Simulation summary

Formula; System; Functional; Remark; Result
oxygen vacancy (V_O) in the vicinity of the Al2O3/Ge(001) interface; depth 6.0 Å in a-Al2O3 from interface 2, the lower face of Ge(001), with 3 Al nearest neighbours; HSE06; one site in one model; "net spin moment (charge state +2) 0.00 μB; shortest distance across the vacancy, Al-Al (charge state +2) 3.98 Å"
an O vacancy with added S near the interface of amorphous HfO2 on amorphous In2O3; 6.5 Å into the amorphous In2O3 from interface 1; HSE06; one site in one model; "net spin moment (charge state +1) 1 μB; length of the S atom's shortest bond, to In (charge state +1) 2.557 Å; intrinsic atomic orbital (IAO) charge of the S atom (charge state +1) -0.26 e; largest Hirshfeld spin of one atom, on O (charge state +1) 0.57 μB"
an O vacancy with added 2 F near the interface of amorphous ZrO2 on amorphous Al2O3; 0.1 Å into the amorphous Al2O3 from interface 1; HSE06; one site in one model; "net spin moment (charge state +3) 1 μB; largest Hirshfeld spin of one atom, on O (charge state +3) 0.47 μB"
regular As-As bond with added H near the interface of Al2O3 on As-terminated In0.5Ga0.5As(001); in In0.5Ga0.5As, 1.2 Å from the lower As-terminated In0.5Ga0.5As(001)/Al2O3 interface (no. 2); HSE06; one site in one model; "net spin moment (charge state 0) 1 μB; length of the H atom's shortest bond, to As (charge state 0) 1.515 Å; intrinsic atomic orbital (IAO) charge of the H atom (charge state 0) -0.01 e; largest Hirshfeld spin of one atom, on As (charge state 0) 0.66 μB"
Zn substituting for Al near the a-Al2O3/a-In3GaZn2O8 interface; 4.8 Å from interface 2 in a-Al2O3, coordinated by 5 O; HSE06; one site in one model; "net spin moment (charge state -1) 0.00 μB; length of the Zn atom's shortest bond, to O (charge state -1) 1.913 Å; intrinsic atomic orbital (IAO) charge of the Zn atom (charge state -1) 1.57 e"
a Si vacancy near the interface of Hf0.5Zr0.5O2/SiO2 on Si(001); 1.7 Å into the Si from interface 1, the upper (001) face of Si against SiO2, at a site bonded to 4 Si; HSE06; "one site in one model; the defect moves or rebonds away from this site"; "net spin moment (charge state +2) 0.00 μB; shortest distance across the vacancy, Si-Si (charge state +2) 3.00 Å"
O vacancy decorated with 2 H atoms in the interfacial region of orthorhombic Hf0.5Zr0.5O2(100) on amorphous SiO2; 0.6 Å into the a-SiO2 from interface 1; HSE06; "one site in one model; the passivant doesn't stay bonded at the defect"; net spin moment (charge state +4) 0.00 μB
one F atom on free-standing monolayer h-BN with a vacancy cluster of one B and its three nearest neighbours; landing-site geometry; rev-vdW-DF2 on r²SCAN+rVV10 geometries; bonds of the sheet break open; net spin moment 1 μB
an O vacancy near the interface of Al2SiO5 on GaN(0001); 3.3 Å into the amorphous Al2SiO5 from interface 2, the N face, (000-1), of GaN against Al2SiO5, at a site bonded to 1 Al + 1 Si; HSE06; one site in one model; "net spin moment (charge state +2) 0.00 μB; shortest distance across the vacancy, Al-Al (charge state +2) 3.31 Å"
NH-decorated O vacancy near the interface of monoclinic HfO2(001) on an amorphous SiO2 layer; z = 0.7 Å into m-HfO2, with z = 0 at interface 1; HSE06; "one site in one model; the passivant doesn't stay bonded at the defect; the defect moves or rebonds away from this site"; "net spin moment (charge state +4) 2 μB; largest Hirshfeld spin of one atom, on N (charge state +4) 0.98 μB"
O on C's site near the interface of SiO2 on the polar faces of 4H-SiC; 0.5 Å into the 4H-SiC from interface 1, the Si face, (0001), of 4H-SiC against SiO2, at a site bonded to 4 Si; HSE06; one site in one model; "net spin moment (charge state +2) 0.00 μB; length of the O atom's shortest bond, to Si (charge state +2) 1.833 Å; intrinsic atomic orbital (IAO) charge of the O atom (charge state +2) -0.79 e"
As adatom on a freestanding 2H-WS2 monolayer; -; HSE06; such sites, shapes and spins missed their lab check; "net spin moment (charge +1) 2 μB; distance from the As atom to its nearest neighbour, S (charge +1) 2.25 Å; height of the As atom above the sheet's outer atomic plane (charge +1) 2.20 Å; Bader charge of the As atom (charge +1) 0.54 e; net spin moment (charge 0) 3 μB; distance from the As atom to its nearest neighbour, S (charge 0) 4.03 Å"
Re on In's site in free-standing monolayer InSe; -; HSE06; such sites, shapes and spins missed their lab check; "net spin moment (charge 0) 4 μB; distance from the Re atom to its nearest neighbour, Se (charge 0) 2.47 Å; Bader charge of the Re atom (charge 0) 0.55 e; net spin moment (charge -1) 5 μB; distance from the Re atom to its nearest neighbour, Se (charge -1) 2.58 Å; Bader charge of the Re atom (charge -1) 0.47 e"
atomic nitrogen (one atom) on freestanding 1L 1H-WS2 with one vacancy in the top S sublayer; landing site when arriving from above; HSE06-D3(BJ) on r²SCAN+rVV10 geometries; -; "net spin moment 1 μB; computed gap between the filled and empty levels at Γ (in a periodic sheet of 80 atoms) 0.70 eV"
P_Si–H near the SiO2-on-Si(001) interface, model 3; 0.3 Å from interface 1 on the Si side; HSE06; "one site in one model; the passivant doesn't stay bonded at the defect"; net spin moment (charge state 0) 0.00 μB
W on Ga's site with added H near the interface of amorphous HfO2 on amorphous InGaZnO4; 1.4 Å into the amorphous InGaZnO4 from interface 1; HSE06; one site in one model; "net spin moment (charge state +3) 1 μB; largest Hirshfeld spin of one atom, on In (charge state +3) 0.23 μB"
N vacancy near the interface of Si3N4 on the polar faces of GaN; interface 2 between GaN (N face, (000-1)) and amorphous Si3N4, 3.7 Å into the Si3N4, 3 Si nearest neighbours; HSE06; "one site in one model; the carrier is trapped on other atoms nearby"; "net spin moment (charge state 0) 1 μB; shortest distance across the vacancy, Si-Si (charge state 0) 2.25 Å; largest Hirshfeld spin of one atom, on N (charge state 0) 0.65 μB"
V_S carrying 2 extra H atoms near the amorphous HfO2/single-layer WS2 interface; at a depth of 1.5 Å in single-layer WS2 from interface 1; HSE06+D3(BJ); one site in one model; net spin moment (charge state -2) 0.00 μB
Ge dangling bond (backed by two Si and one Ge) with added OH near the interface of SiO2 on relaxed Si0.25Ge0.75(001); 0.9 Å deep in Si0.25Ge0.75, measured from interface 1; HSE06; "one site in one model; the passivant also bonds to other atoms; its rebonding leaves an atom further out short of a bond"; "net spin moment (charge state +1) 1 μB; largest Hirshfeld spin of one atom, on Ge (charge state +1) 0.53 μB"
W substituting for Hf near the interface of amorphous HfO2 on single-layer WSe2; 1.8 Å from interface 1 in a-HfO2, coordinated by 5 O; HSE06+D3(BJ); one site in one model; "net spin moment (charge state -1) 1 μB; length of the W atom's shortest bond, to O (charge state -1) 1.808 Å; intrinsic atomic orbital (IAO) charge of the W atom (charge state -1) 1.24 e; largest Hirshfeld spin of one atom, on W (charge state -1) 0.77 μB"
interstitial H near the interface of Al2O3 on Al0.25Ga0.75N(0001); 2.4 Å into the Al0.25Ga0.75N from interface 2, the N face, (000-1), of Al0.25Ga0.75N against Al2O3, bonded to 1 N at charge +1, bonded to 2 Al + 1 Ga at charge -1; HSE06; one site in one model; "net spin moment (charge state -1) 0.00 μB; length of the H atom's shortest bond, to Al (charge state -1) 1.758 Å; intrinsic atomic orbital (IAO) charge of the H atom (charge state -1) -0.28 e"
a Ga vacancy near the interface of pseudomorphic Al0.25Ga0.75N on GaN(0001); 4.2 Å into the GaN from interface 2, the N face, (000-1), of GaN against Al0.25Ga0.75N, at a site bonded to 4 N; HSE06; "one site in one model; the defect moves or rebonds away from this site"; "net spin moment (charge state +2) 1 μB; shortest distance across the vacancy, N-N (charge state +2) 1.42 Å; largest Hirshfeld spin of one atom, on N (charge state +2) 0.42 μB"
one H atom on free-standing monolayer h-BN with a Stone-Wales defect; the relaxed defect's two sides differ, and one is called the upper, at the transition state for passing through; HSE06-D3(BJ) on r²SCAN+rVV10 geometries; the atom heals the defect; "net spin moment 1 μB; computed gap between the filled and empty levels at Γ (in a periodic sheet of 72 atoms) 2.10 eV"
vacancy on the Ge site near the interface of HfO2/SiO2 on Si0.75Ge0.25(001) pseudomorphic to Si; at 4.5 Å into Si0.75Ge0.25 off interface 4, the Si0.75Ge0.25 (001) lower face bordering SiO2, with bonds to 1 Ge and 3 Si; HSE06; one site in one model; "net spin moment (charge state 0) 0.00 μB; shortest distance across the vacancy, Si-Si (charge state 0) 2.77 Å"